Computed values

| Formula | Space group | System | Functional | Remark | Formation energy from the elements [eV per atom] |
|---|---|---|---|---|---|
| CaHfNP | R3m, #160 | - | PET-OMat-S (machine-learned potential) | - | -1.31 |
| BN | Fmm2, #42 | isolated sheet, 1 layer thick | DFT-LDA | doubtful: it includes the strain energy of another functional's geometry | -1.48 |